DFT results

DFT (LDA) run on TiCrC2 (titanium chromium carbide) (P4/mmm, tetragonal) (remark: not the ground state; doubtful) finished: bulk modulus = 320 GPa
DFT-PBEsol run on Cd3SeTe2 (I-4m2, tetragonal) finished: bulk modulus = 45 GPa
DFT (LDA) run on Al3As2Sb (P3m1, trigonal) finished: bulk modulus = 68 GPa
SevenNet-l3i5 (machine-learned potential) run on TaWMoAl intermetallic (F-43m, cubic) finished: bulk modulus = 237 GPa
SevenNet-l3i5 (machine-learned potential) run on Cd4O7Te (F-43m, cubic) finished: bulk modulus = 98 GPa
rev-vdW-DF2 run on GaN (P-6m2) finished: bulk modulus = 88 GPa [experimental value: GaN (wurtzite, P63mc): bulk modulus 207 GPa (single crystal, X-ray diffraction)]
PET-MAD-S 1.6 (machine-learned potential) run on TaZrPt2Te8 (tantalum zirconium platinum telluride) (P2/m, monoclinic) (remark: doubtful: it relaxed to a cell whose proportions differ from the given one's by over 8%) finished: bulk modulus = 29 GPa
SevenNet-0 (machine-learned potential) run on Zn3O4 (zinc oxide) (Fd-3m, cubic) finished: bulk modulus = 147 GPa